Simulation summary

* an O vacancy near the interface of HfO2 on Ga-terminated GaAs(001), 3.5 Å into the amorphous HfO2 from interface 2, the lower cation-terminated (001) face of GaAs against HfO2, at a site bonded to 2 Hf, Fermi level at the VBM of GaAs, against O2 molecules: hybrid DFT (HSE06) (remark: one site in one model; includes a wider rearrangement of the stack; the defect moves or rebonds away from this site; a lower structure may be missing; not checked against measurements) ΔEf, charge state +2 1.74 eV
* bare (100) facet of TiC, etch step CCl4(g) → CCl3 (on 2 Ti) + Cl (on 1 Ti), where the CCl3 is held only through its Cl, with no bond from its C to the surface (CCl4 breaking its C-Cl bond), 1.21 nm² slab cell: r2SCAN+rVV10 interatomic Cl-C distance in the activated complex (bond cleaved by the reaction) 2.34 angstrom, lower bound on the imaginary frequency of the transition state 188 cm⁻¹
* amorphous Ga-Zn oxide (Ga:Zn = 5:1), O atom (bonded to 3 Ga; 2.81 Å from the defect) at an O vacancy holding one H (charge +1; as H on metal; the missing O was bonded to 3 Ga; nearest metals Ga at 1.6 Å, Ga at 1.9 Å, Ga at 2.3 Å, Ga at 3.2 Å and Ga at 3.6 Å): LAK on r2SCAN geometries (remark: such values missed their lab check; a learned potential made the glass; includes a lasting rearrangement of the glass) ¹⁷O quadrupolar coupling constant C_Q 5.36 MHz
* Ir at the Cu(111)/TiN(111) coincidence interface with N-terminated TiN, solute replacing Cu, d = 0.8 Å from the interface plane, solute density 1/0.66 nm⁻², coincidence cell 4:3, twist 30°, ε(TiN) = -2.4%, -2.4%: DFT (r2SCAN) (remark: not checked against measurements; an idealized interface, with no sites tried inside the TiN) E_seg relative to a substitutional site in bulk Cu (negative if bound) 0.72 eV
* Si(100)-(2×1), with one F on each dimer atom, one impact of a neutral 35 eV Ar atom, incident along the normal, aimed at a point 0.1 Å from the highest atom, which is F, on a line that passes 0.11 Å from F 1.5 Å above the top and 0.60 Å from Si at the top, slab at 0 K, depths below the host's highest atom, negative above it: r2SCAN molecular dynamics (remark: one trajectory, not a mean) kinetic energy carried by the projectile 66.1 fs into the trajectory 0.62 eV, kinetic energy carried by the projectile 105 fs into the trajectory 0.34 eV, kinetic energy carried by the projectile 188.7 fs into the trajectory 0.22 eV, kinetic energy carried by the projectile 272.4 fs into the trajectory 0.51 eV, kinetic energy carried by the projectile 353.4 fs into the trajectory 0.40 eV, kinetic energy carried by the projectile 437.4 fs into the trajectory 0.42 eV
* near-interfacial nitrogen vacancy in the Si3N4/Si(111) system, layer: amorphous Si3N4, distance from interface 1: 1.2 Å, bonded atoms: 3 Si: TASK (remark: one site in one model; the defect moves or rebonds away from this site; the same calculation in HSE06 missed its lab check) effective correlation energy U (negative for negative-U behavior), charge state 0 -1.63 eV
* isolated slab with 6 metal-atom layers built from bulk P21/c ZrO2 in the (001) orientation, 2×1 lateral cell (54 Å²), no adsorbates, 1 substitutional Y at Zr sites and 1 H_i, dopants in the subsurface cation layer: one-shot HSE06 on r2SCAN+rVV10 orbitals and geometries (remark: the same calculation in r2SCAN+rVV10 missed its lab check) Y seg. energy vs. mid-slab position (favourable when negative) -0.736 eV per Y
* reaction Ti(N(CH3)2)Cp(NH)* + H* → TiCp(NH)* + HN(CH3)2* on N/Ti-terminated TiN(100): rev-vdW-DF2 (remark: this method puts whole depositions too far uphill) reaction energy relative to isolated adsorbed species, without coadsorbate interactions 0.66 eV
* antipolar orthorhombic Pbca ZrO2 with 3.12% uncompensated O vacancies on the O sites, in its most stable orientation for a coherent match to the (001) plane of the polar polymorph under -2% biaxial strain, Zr32O62 supercell: DFT (r2SCAN) (remark: not checked against measurements) theoretical bandgap energy (counting any defect levels) 1.28 eV
* AlV2C (P63/mmc), Sc diffusing by the vacancy mechanism, replacing aluminum, with an aluminum-site vacancy as its partner: RPBE on r2SCAN geometries (remark: not checked against measurements; an upper bound; activation energies built on it missed their lab check) Em in the (001) plane 0.83 eV, highest transition-state energy among the impurity hops, referenced to the ground-state impurity–vacancy complex 0.70 eV
* amorphous In-Ga-Zn oxide (In:Ga:Zn = 3:2:1), O atom (bonded to 3 In; 1.90 Å from the defect) at interstitial H (charge +1; as a hydroxyl; nearest metals Ga at 2.4 Å, In at 2.5 Å, In at 2.8 Å, In at 2.9 Å and In at 3.0 Å): HSE06 on r2SCAN geometries (remark: such values missed their lab check; a learned potential made the glass) ¹⁷O quadrupolar coupling constant C_Q 3.86 MHz
* C (Fd-3m), Ni_C center, charge 0, spin 1, about C3v symmetry, nucleus: C with 4 C at 1.52 to 1.55 Å, 3.91 Å from the atom with the most spin, mean of 6 alike: hybrid DFT (HSE06) ¹³C hyperfine A-tensor eigenvalue closest to zero 10.5 MHz, intermediate-magnitude principal value of the ¹³C hyperfine tensor 10.6 MHz, largest-magnitude principal component of the carbon-13 HFC tensor 15.8 MHz, core contribution to A_iso(¹³C) -1.50 MHz
* polar orthorhombic (Pca21) ZrO2 with Al on 12.5% of the cation sites and compensating vacancies on 3.12% of the O sites, with the dopants clustered on neighbouring sites, stress-free, Zr28Al4O62 cell: DFT (LDA) mean static dielectric constant at fixed strain 27.4, εaa(0) at fixed strain, a being the long axis 20.6, low-frequency dielectric constant along [010], clamped cell 27.1, low-frequency dielectric constant along [001], the polar axis, at constant strain 34.4
* amorphous In-Ga-Zn oxide (In:Ga:Zn = 1:4:1), O atom (bonded to 1 In, 1 Ga and 1 Zn; 3.51 Å from the defect) at an O vacancy holding two H (charge +2; as one H on metal and a hydroxyl; the missing O was bonded to 2 Ga and 1 Zn; nearest metals Ga at 1.9 Å, Ga at 2.2 Å, Zn at 2.6 Å, Ga at 3.0 Å and Ga at 3.6 Å): DFT (r2SCAN) (remark: such values missed their lab check; a learned potential made the glass) ¹⁷O quadrupolar coupling constant C_Q 5.82 MHz, EFG tensor asymmetry 0.44
* amorphous indium zinc oxide with an atomic In:Zn ratio of 5:1, O atom (bonded to 2 In and 2 Zn; 3.16 Å from the defect) at an O vacancy with one H 3.7 Å away (charge -1; as H on metal; the missing O was bonded to 3 In; the metals nearest to the vacant site are In at 1.9 Å, In at 2.0 Å, In at 2.4 Å, In at 2.7 Å and Zn at 4.0 Å): DFT (r2SCAN) (remark: such values missed their lab check; a learned potential made the glass; the structure isn't a minimum in HSE06; it may ionize in a larger cell; metals trap two of the electrons, and in HSE06 such forms are almost never as stable as charge +1) ¹⁷O quadrupolar coupling constant C_Q -2.42 MHz, EFG tensor asymmetry 0.13
* H_i defect in amorphous Ga-Sn-Zn oxide, cation ratio Ga:Sn:Zn = 1:2:4, mean across sites: DFT (r2SCAN) (remark: a learned potential made the glass; not checked against measurements; leaves out levels buried in the valence band, so may be too shallow) EKS − E_CBM of the filled defect level, charge -1, hydroxyl plus two trapped electrons -0.53 eV